Simulation summary

BEEF-vdW run on N1 Sc3 Zn1(10-10) slab [R-3c, #167], thickness t = 7.1 Å finished: WF = 3.3 eV
r²SCAN run on Al2 Co3 Hf3 In1 Ir3 [Imm2, #44] finished: Poisson's ratio (Voigt–Reuss–Hill average) = 0.301, polycrystalline P-wave velocity = 4.831 km s⁻¹, transverse wave speed cT in a polycrystalline solid = 2.576 km s⁻¹, Debye characteristic temperature from elastic data = 345.1 K
LDA run on Bi2 Ni3 Se2 [I213, #199], neutral V_{Ni}, 28-site supercell, all Δμ = 0 relative to the elemental phases (remark: doubtful: it includes the strain energy of another functional's geometry) finished: E_form = 0.6 eV
HSE06 run on Bi2 Cd1 O6 Pb1 [R3, #146], P_{O} (site 1 of 2), 1-in-24 replacement finished: lattice constant c = 15.53 Å, average distance from the dopant site to its 4 nearest neighbors = 2.627 Å, atomic volume change ΔΩ/Ω0 = 5.562 %
r²SCAN+SOC run on Cu1 Ga4 Y5(101) slab [P4/mmm, #123], thickness t = 10.2 Å finished: near-Fermi-level density of states (DOS, window half-width ≈ 0.2 eV) = 0.782 states/eV per atom
BEEF-vdW run on Au15 Pt1 [P-6m2, #187], neutral V_{Au} (site 5 of 5), 32-atom supercell, Pt-rich conditions (remark: doubtful: it includes the strain energy of another functional's geometry) finished: E_form = 0.2 eV
HSE06 run on paratellurite (tellurium dioxide), Ag_{Te}, 1-in-16 replacement (remark: doubtful: it includes the strain energy of another functional's geometry) finished: ΔE_sub = 5.1 eV
PBEsol run on Br6 Fr2 Pd1 [Fm-3m, #225] finished: electron effective mass m* = 0.59 m_e
r²SCAN run on Cl2 Cu1 F1 K1(100) slab [I4/mcm, #140], thickness t = 10.5 Å finished: WF = 6.6 eV
PBEsol run on Al8 Cu3 Ru1 [C222, #21], neutral V_{Al} (next to 11 Al and 4 Cu), 36-site supercell, all Δμ = 0 relative to the elemental phases finished: E_form = 1.2 eV
HSE06 run on As1 Br1 Sr2 [I41/amd, #141] finished: volume per atom = 33 Å³ per atom
r²SCAN run on VWPd4 [P4/mmm] finished: near-Fermi-level density of states (DOS, window half-width ≈ 0.2 eV) = 0.836 states/eV per atom